First-principles data

We ran r²SCAN on Mg7CdZn56O64 [Cm, No. 8] and found that its net magnetic moment μ is 0.0 Bohr magnetons per atom.